DFT results

alpha-NiMoO4 [C2/m], Na substituting for Mo (site 2 of 2), 1 in 4
functional: PBEsol+DMFT
largest lasting moment of a d shell in the paramagnet: 1.795 μB
largest instantaneous moment of a d shell: 1.859 μB

(110)-oriented β-Co₂As₂O₇ surface [C2/m, monoclinic], 5.0 Å thick
functional: PBEsol+DMFT
largest lasting moment of a d shell in the paramagnet: 2.927 μB
largest instantaneous moment of a d shell: 2.942 μB

LaVO₄ (lanthanum vanadium oxide) [I4₁/a, tetragonal], Cl-on-O substitution, Cl doping level: 12.5%
functional: PBEsol+DMFT
largest lasting moment of a d shell in the paramagnet: 0.991 μB
largest instantaneous moment of a d shell: 1.596 μB

Mo5CuAl2 [P-4m2], neutral Mo-on-Cu antisite, 32-atom cell
functional: PBEsol+DMFT
largest lasting moment of a d shell in the paramagnet: 0.146 μB
largest instantaneous moment of a d shell: 1.807 μB

3R-AlCuO₂, As-on-Al substitution, substitution level 1/7
functional: PBEsol+DMFT
largest lasting moment of a d shell in the paramagnet: 0.004 μB
largest instantaneous moment of a d shell: 0.367 μB

MnY₂Se₂S₂ [Imma, orthorhombic]
functional: PBEsol+DMFT
largest lasting moment of a d shell in the paramagnet: 4.759 μB
largest instantaneous moment of a d shell: 4.785 μB

ScRu₂Bi intermetallic [Fm-3m, cubic], (110) face, 6.8 Å thick
functional: PBEsol+DMFT
largest lasting moment of a d shell in the paramagnet: 0.153 μB
largest instantaneous moment of a d shell: 1.458 μB
mass enhancement of the quasiparticles: 1.169

DyNi2Ge2 [I4/mmm]
functional: PBEsol+DMFT
largest lasting moment of a d shell in the paramagnet: 0.086 μB
largest instantaneous moment of a d shell: 0.988 μB

VFeSb (vanadium iron antimonide) [P6₃/mmc, hexagonal], neutral vacancy on the Sb sublattice, cell size N_atoms = 36
functional: PBEsol+DMFT
largest lasting moment of a d shell in the paramagnet: 1.876 μB
largest instantaneous moment of a d shell: 2.336 μB

FeSr₂O₃Br [P4/nmm, tetragonal], nanosheet, 2L
functional: PBEsol+DMFT
largest lasting moment of a d shell in the paramagnet: 4.654 μB
largest instantaneous moment of a d shell: 4.686 μB

CsCo₂Se₂ (cesium cobalt selenide) [I4/mmm, tetragonal], Zn-on-Co substitution, Zn doping level: 10%
functional: PBEsol+DMFT
largest lasting moment of a d shell in the paramagnet: 1.802 μB
largest instantaneous moment of a d shell: 2.001 μB

TaFePt2 [I4/mmm], neutral Fe vacancy, 36-atom cell
functional: PBEsol+DMFT
largest lasting moment of a d shell in the paramagnet: 2.047 μB
largest instantaneous moment of a d shell: 2.443 μB

AlB2-type VB₂ [P6/mmm, hexagonal], Li-on-vanadium substitution, substitution level 1/8
functional: PBEsol+DMFT
largest lasting moment of a d shell in the paramagnet: 0.124 μB
largest instantaneous moment of a d shell: 1.762 μB

MoWSSe₃ [R3m, rhombohedral], Cl-on-S substitution, substitution level 1/4
functional: PBEsol+DMFT
largest lasting moment of a d shell in the paramagnet: 0.206 μB
largest instantaneous moment of a d shell: 1.782 μB

Cr2InS4 [I41/amd], V substituting for Cr, 1 in 8
functional: PBEsol+DMFT
largest lasting moment of a d shell in the paramagnet: 3.457 μB
largest instantaneous moment of a d shell: 3.639 μB

(010)-oriented Co₂P₂O₇ surface [P2₁/c, monoclinic], 4.8 Å thick
functional: PBEsol+DMFT
remark: not the ground state
largest lasting moment of a d shell in the paramagnet: 2.929 μB
largest instantaneous moment of a d shell: 2.942 μB